Calculated properties

Fe8Pt6CoPd (space group P-1) was studied in HSE06 (remark: doubtful: it includes the strain energy of another functional's geometry), where its energy of mixing from Fe4Pt3Co and Fe4Pt3Pd in the C2/m structure equals -25.89 meV/atom.